Calculated properties

r2SCAN gives the zirconium vanadium carbide ZrV3C4 (Pm-3m) (using the TaV3C4 cell parameters) a lowest Γ-point phonon frequency excluding acoustic modes (imaginary reported as negative) of 193.6 1/cm. PBEsol predicts that the Mg-Pt-In compound MgPt2In (I4/mmm) ((001) biaxial strain, ε_∥ = +3%, ε_⊥ = 0) has a calculated energy band gap of 0.0 eV. LDA predicts that calcium disulphide (CaS2) (I4/mcm) (remark: without LO-TO splitting) has a highest Γ-point phonon frequency of 485 1/cm. rVV10 predicts that In2Ga2AlAs5 (I-4m2) (remark: doubtful: it includes the strain energy of another functional's geometry) has a ΔH_f of -0.3 eV atom⁻¹. r2SCAN predicts that the lead titanium tin oxide PbTi2SnO6 (Amm2) has a lowest Γ-point phonon frequency excluding acoustic modes (imaginary reported as negative) of 60.36 1/cm, a ⟨ε_∞⟩ of 5.862 and a zero-frequency electronic refractive index (directional average) of 2.421. TPSS gives SrAu2Sn2 (P21/m) (remark: doubtful: it includes the strain energy of another functional's geometry) a ΔH_f of -0.6 eV atom⁻¹. HSE06 gives Ge5Si3 (Amm2) a calculated lowest direct bandgap of 1.019 eV. r2SCAN predicts that chalcopyrite cadmium germanium diphosphide (I-42d) has a Hill shear modulus of 39.22 GPa, a Young's modulus (Voigt–Reuss–Hill average) of 100.1 GPa, a c11 of 113.4 GPa, a c12 of 53.97 GPa, a c13 of 58.58 GPa and a c33 of 100.6 GPa. SG4 gives cubic perovskite BaMoO3 (Pm-3m) a DOS within ~0.2 eV of E_F of 0.365 states/eV per atom. HSE06 predicts that the W-Mo compound W2Mo3 (Fmmm) has an atomic volume of 16 Å³ per atom. r2SCAN gives GaTaO4 (I41md) a calculated lowest direct bandgap of 2.938 eV. r2SCAN predicts that the cesium iridium oxide Cs4IrO4 (C2/m) has a magnetic moment of 0.3 μB per atom.